Calculated properties

crystal, space group, case, theory, remark, theoretical VBM–CBM gap [eV], measured
trigonal K3Cl2Br, P-3m1, -, GW (G0W0@PBE), -, 7.40, -
Li2Ti7Nb6O30, P3, -4.5% uniaxial strain along [1-100], LAK, -, 3.10, -
monoclinic Sn2H2Cl4, P21/c, -, GW (G0W0@r2SCAN), -, 5.61, -
tetragonal La2Ir3GaSi4, P-4m2, -, SCAN, -, 0.00, -
Fe3Pd2Ni, C2/m, at 9 GPa, AM05, -, 0.00, -
wurtzite InN, P63mc, "(0001) plane strained biaxially by +2.25%, remaining dimensions unchanged", PBE0, "doubtful: the step to a band edge, which was taken from another method's bands, may not hold here", 0.98, unstrained InN (P63mc): band gap = 0.7 eV (approximate)
cubic Ti6RhPd, Pm-3, in the V6RhPd lattice, DFT-LDA, -, 0.00, -
orthorhombic LiGaSe2, Pccm, -, HSE06+D3(BJ), -, 2.54, LiGaSe2 (Pna21): band gap = 3.57 eV
trigonal MgMn7S4Se4, P3m1, -, PBEsol+DMFT, not the ground state, 2.46, -
K2NiF4-type Ca2GeO4, I4/mmm, "(100) plane strained biaxially by +1.5%, remaining dimensions unchanged", r2SCAN meta-GGA, -, 3.62, -
cubic AgFeIr2, Fm-3m, -, PBEsol+DMFT, -, 0.00, -
tetragonal Cd5Sn3, P4/mmm, in the In5Sn3 lattice, r2SCAN meta-GGA, -, 0.00, -
trigonal ordered MoS0.5Te1.5, P3m1, "(0001) plane strained biaxially by +3%, remaining dimensions unchanged", DFT-LDA, -, 0.00, -
trigonal Be3Hg5S7Se, P3m1, -, HSE06 hybrid DFT, -, 0.20, -
orthorhombic C6H2Cl2N2O, P212121, -, TASK, -, 2.44, -
monoclinic CaTaO2, C2/m, -, PBEsol+SOC, -, 0.00, -